crystal  space group  system  method  remark  result
LiMg2  P-62m, hexagonal  -  DFT (LDA)  -  mean density of states in a window of roughly ±0.2 eV centred on E_F 0.410 states/eV per atom; total-energy difference E − E_P-3m1 -16.92 meV atom⁻¹
Al5Co2Ir3  C2/m, monoclinic  -  DFT-PBEsol  -  mean density of states in a window of roughly ±0.2 eV centred on E_F 0.401 states/eV per atom; largest on-site spin moment 0.000 μB
AlBi2Ga  P3m1, trigonal  -1.6% uniaxial strain along [0001]  DFT (LDA)  doubtful: the k-mesh, or the interpolation on it, may be too coarse  mean density of states in a window of roughly ±0.2 eV centred on E_F 0.047 states/eV per atom
BInNP  P3m1, trigonal  -  rev-vdW-DF2  -  mean density of states in a window of roughly ±0.2 eV centred on E_F 0.353 states/eV per atom
MnPtPdNi  Pmmm  +1.8% shear strain between [001] and [100]  DFT-PBEsol  -  mean density of states in a window of roughly ±0.2 eV centred on E_F 0.955 states/eV per atom; mean Fermi speed 3.159 10⁵ m/s; spin polarisation in the vicinity of the Fermi level 7.86 %; largest on-site spin moment 3.492 μB; E(ε) − E(0) 1.618 meV atom⁻¹; σ_shear 2.165 GPa
HfMoN2  P-3m1, trigonal  -  PBE+SOC  doubtful  mean density of states in a window of roughly ±0.2 eV centred on E_F 0.281 states/eV per atom
VS2  P-3m1  -  PBE+D3(BJ)  -  mean density of states in a window of roughly ±0.2 eV centred on E_F 0.687 states/eV per atom; mean Fermi speed 3.399 10⁵ m/s; total-energy difference E − E_Imma -421.3 meV atom⁻¹
Ni2PdSn  F-43m, cubic  -  WC  -  mean density of states in a window of roughly ±0.2 eV centred on E_F 0.660 states/eV per atom; mean Fermi speed 5.118 10⁵ m/s
BaCa3O  Pm-3m, cubic  -  DFT-PBEsol  -  mean density of states in a window of roughly ±0.2 eV centred on E_F 0.673 states/eV per atom
C5MoTi2Zr2  R3m, rhombohedral  -1.5% biaxial strain in the (0001) plane  RPBE  -  mean density of states in a window of roughly ±0.2 eV centred on E_F 0.229 states/eV per atom
face-centered cubic Ag  -  -3% uniaxial strain along [110]  DFT-PBE  -  mean density of states in a window of roughly ±0.2 eV centred on E_F 0.260 states/eV per atom; mean Fermi speed 14.23 10⁵ m/s
NiSi2Ti  P4/mmm, tetragonal  +3% uniaxial strain along [001], other dimensions held  TPSS  -  mean density of states in a window of roughly ±0.2 eV centred on E_F 0.493 states/eV per atom
AlBiPd4Y4  P4/m, tetragonal  +3% uniaxial strain along [100], other dimensions held  PW91  -  mean density of states in a window of roughly ±0.2 eV centred on E_F 0.596 states/eV per atom; uniaxial stress σ (positive in tension) 3.475 GPa
AgAlTe2  P3m1, trigonal  -  DFT-r2SCAN  -  mean density of states in a window of roughly ±0.2 eV centred on E_F 0.102 states/eV per atom
TiSe2  P-3m1  on the lattice of SnSe2  PBE+D3(BJ)  doubtful  mean density of states in a window of roughly ±0.2 eV centred on E_F 0.296 states/eV per atom
Se3W  Pm-3m, cubic  -  DFT-PBE  -  mean density of states in a window of roughly ±0.2 eV centred on E_F 0.730 states/eV per atom; mean Fermi speed 5.687 10⁵ m/s
LiCaIn2  F-43m  -  PW91  -  mean density of states in a window of roughly ±0.2 eV centred on E_F 0.572 states/eV per atom; mean Fermi speed 5.778 10⁵ m/s
NTa  P63/mmc, hexagonal  -3% biaxial strain in the (0001) plane  optB88-vdW  -  mean density of states in a window of roughly ±0.2 eV centred on E_F 0.204 states/eV per atom; mean Fermi speed 5.601 10⁵ m/s; E(ε) − E(0) 48.29 meV atom⁻¹; average of the two in-plane principal stresses (tension taken as positive) -25.76 GPa
β-PtTi  -  at 6 GPa  AM05+SOC  -  mean density of states in a window of roughly ±0.2 eV centred on E_F 1.335 states/eV per atom; mean Fermi speed 3.878 10⁵ m/s
Al4Cu2NiPt  Pmmm, orthorhombic  -  DFT-PBEsol  -  mean density of states in a window of roughly ±0.2 eV centred on E_F 0.240 states/eV per atom
Br2LaP2Ta  R-3m, rhombohedral  -  DFT-PBE  -  mean density of states in a window of roughly ±0.2 eV centred on E_F 0.291 states/eV per atom
S2Ti  P-3m1, trigonal  +2% biaxial strain in the (0001) plane  GFN1-xTB (tight binding)  doubtful: it relaxed to a cell whose proportions differ from the given one's by over 8%  mean density of states in a window of roughly ±0.2 eV centred on E_F 0.426 states/eV per atom; mean Fermi speed 0.978 10⁵ m/s; E(ε) − E(0) 5.800 meV atom⁻¹; average of the two in-plane principal stresses (tension taken as positive) 2.355 GPa
AsBrHg2  P3m1, trigonal  -  RPBE+D3  -  mean density of states in a window of roughly ±0.2 eV centred on E_F 0.144 states/eV per atom
NbNiSi  F-43m, cubic  at 3 GPa  WC  -  mean density of states in a window of roughly ±0.2 eV centred on E_F 0.875 states/eV per atom; mean Fermi speed 3.302 10⁵ m/s